According to HSE06 hybrid DFT, Cd6S2SeTe3 [Cm] has a cell parameter a of 14.70 Å, a unit-cell edge length b of 4.438 Å, a lattice constant c of 12.47 Å, a mass density of 5.406 g/cm³, an average nearest-neighbor distance of 2.657 Å and a β (conventional cell) of 115.0 °.
At the SCAN+rVV10 level, W_Pt in L12 PtCu3 (1 in 8) (remark: doubtful: the average over energy may be far from the value at the Fermi level itself, and can even change the other way) shows an electronic DOS in a window of about ±0.4 eV centered on the Fermi energy of 0.473 states/eV per atom.
According to DFT (PBEsol), a (0001) film of TaNi3 (about 13 Å thick, with Co for the outermost Ni) has an average nearest-neighbor distance of 2.470 Å, a distance between the outermost atomic planes of 10.46 Å and a shortest interatomic distance between a substituted site and the remainder of the film of 2.413 Å.
According to PBEsol+D3, V_Ga× (site 1 of 4) in Ga4Se3S [Pmn21] (32-atom cell, from the pure elements) (remark: doubtful: it includes the strain energy of another functional's geometry) has a formation energy E_f of 2.55 eV.
At the DFT-LDA level, Bi_Sn (next to 3 S and 3 Se) in Sn3PtS4Se4 [Pm] (1 in 6) (remark: doubtful: it includes the strain energy of another functional's geometry) shows a substitution energy of 1.28 eV.
According to r2SCAN meta-GGA, Mn3SnN [Cmcm] (remark: doubtful: it relaxed to a cell whose proportions differ from the given one's by over 8%) has an E_form of -0.21 eV per atom.
According to B3PW91, Co_Ag in LaAgSeTe [P21/c] (12.5% Co) has a calculated maximum gap around the Fermi energy of 1.500 eV, a calculated ε(lowest unoccupied) − ε(highest occupied) of 1.500 eV, a total spin magnetic moment of the cell of 2 μB and a maximum atom-resolved spin moment of 1.902 μB.
At the r2SCAN meta-GGA level, Sr3PtAl2InSn2 [Amm2] shows an electronic DOS in a window of about ±0.4 eV centered on the Fermi energy of 0.421 states/eV per atom and a ΔH_mix relative to Sr3PtIn3Sn2 (P-62m) and Sr3PtAl3Sn2 (P-62m) of 1.224 meV per atom.